DFT results

aqueous-phase [Pt(OH)3(H2O)3]+ (singlet with an octahedral ligand arrangement) was studied in B3LYP-D4/C-PCM with no outer waters, where its O-H bond length of the most positive H equals 0.976 Å, its zero-point energy equals 310.9 kJ/mol and its coordination number of Pt equals 6.

Within B3LYP-D4/C-PCM with no outer waters, [GeCl3(OH)2]− in water (trigonal bipyramidal, spin multiplicity 1) is found to have a O-H bond length of the most positive H of 0.973 Å, a zero-point energy of 81.4 kJ/mol and a coordination number of Ge of 5.

Within B3LYP-D4/C-PCM with no outer waters, aqueous-phase [Ni(NH2O)(H2O)5]+ (octahedral, triplet, ligand bound by 1 amine N; ligand, in any protonation state: hydroxylamine) is found to have a O-H bond length of the most positive H of 0.971 Å, a zero-point energy of 407.4 kJ/mol and a coordination number of Ni of 6.

[NbF5(OH)]− in water (singlet with an octahedral ligand arrangement) was studied in B3LYP-D4/C-PCM with no outer waters, where its O-H bond length of the most positive H equals 0.966 Å, its zero-point energy equals 57.4 kJ/mol and its coordination number of Nb equals 6.

Within B3LYP-D4/C-PCM with no outer waters, aqueous [Zn(C6H5O3)(H2O)4]⁺ (octahedral, singlet, ligand bound by 1 carbonyl O and 1 phenolic O; ligand, in any protonation state: maltolate) is found to have a O-H bond length of the most positive H of 0.971 Å, a zero-point energy of 521.0 kJ/mol and a coordination number of Zn of 6.

aqueous [Fe(C6H6O7)(H2O)4]⁺ (octahedral, sextet, ligand bound by 1 alcohol O and 1 carboxyl O, protonated at carboxyl O ×2; ligand, in any protonation state: citrate) was studied in B3LYP-D4/C-PCM with no outer waters, where its O-H bond length of the most positive H equals 0.972 Å, its zero-point energy equals 605.0 kJ/mol and its coordination number of Fe equals 6.

Within B3LYP-D4/C-PCM with no outer waters, aqueous [VOCl2(H2O)3]⁺ (distorted octahedral, singlet) is found to have a O-H bond length of the most positive H of 0.974 Å, a zero-point energy of 217.0 kJ/mol and a coordination number of V of 6.

[Fe(C5H7O2)(H2O)4]²⁺ in aqueous solution (octahedral, sextet, ligand bound by 2 carbonyl O; ligand, in any protonation state: acetylacetonate) was studied in B3LYP-D4/C-PCM with no outer waters, where its O-H bond length of the most positive H equals 0.973 Å, its zero-point energy equals 552.6 kJ/mol and its coordination number of Fe equals 6.

the aqueous species Ni(OH)4²⁻ (distorted tetrahedral, triplet) was studied in B3LYP-D4/C-PCM with no outer waters, where its O-H bond length of the most positive H equals 0.967 Å, its zero-point energy equals 124.3 kJ/mol, its harmonic wavenumber of the symmetric stretch of the bonds to Ni equals 438 cm-1 and its coordination number of Ni equals 4.

[WOF4(H2O)](aq) (distorted octahedral structure, 2S + 1 = 1) was studied in B3LYP-D4/C-PCM with no outer waters, where its O-H bond length of the most positive H equals 0.973 Å, its zero-point energy equals 95.4 kJ/mol and its coordination number of W equals 6.

the aqueous species Fe(CH4N2S)(H2O)5³⁺ (octahedral, sextet, ligand bound by 1 S; ligand, in any protonation state: thiourea) was studied in B3LYP-D4/C-PCM with no outer waters, where its O-H bond length of the most positive H equals 0.974 Å, its zero-point energy equals 489.1 kJ/mol and its coordination number of Fe equals 6.

Within B3LYP-D4/C-PCM with no outer waters, aqueous [MnF(OH)(H2O)4] (octahedral, sextet) is found to have a O-H bond length of the most positive H of 0.970 Å, a zero-point energy of 280.8 kJ/mol and a coordination number of Mn of 6.

Within B3LYP-D4/C-PCM with no outer waters, aqueous-phase [Ca(OH)(H2O)6]+ (capped trigonal prismatic, singlet) is found to have a O-H bond length of the most positive H of 0.969 Å, a zero-point energy of 398.5 kJ/mol and a coordination number of Ca of 7.

aqueous [Pb(C2H3N3)(H2O)5]²⁺ (distorted pentagonal pyramidal, singlet, ligand bound by 1 ring N, protonated at ring N; ligand, in any protonation state: 1,2,4-triazole) was studied in B3LYP-D4/C-PCM with no outer waters, where its O-H bond length of the most positive H equals 0.971 Å, its zero-point energy equals 469.8 kJ/mol and its coordination number of Pb equals 6.

Within B3LYP-D4/C-PCM with no outer waters, the aqueous species GeCl4(OH)2²⁻ (singlet with an octahedral ligand arrangement) is found to have a O-H bond length of the most positive H of 0.971 Å, a zero-point energy of 81.7 kJ/mol and a coordination number of Ge of 6.

Within B3LYP-D4/C-PCM with no outer waters, the aqueous species Ga(C5H5N)(H2O)5³⁺ (octahedral, singlet, ligand bound by 1 ring N; ligand, in any protonation state: pyridine) is found to have a O-H bond length of the most positive H of 0.974 Å, a zero-point energy of 573.6 kJ/mol and a coordination number of Ga of 6.